Simulation summary

Within r²SCAN+rVV10, the reaction O-H* + Ge(NMe2)4 → O-Ge(NMe2)3* + HNMe2 (first ligand exchange) on hydroxylated α-Al2O3(0001), with 15.3 bridging OH per nm² (1.37 nm² cell) is found to have an equilibrium length of the product's newly created Ge-O bond of 1.77 Å.